Q: What does HSE06+D3(BJ) give for Au2BrI (space group P-421m) (at 1 GPa)?
A: The mean atomic volume is 27.7 Å3/atom.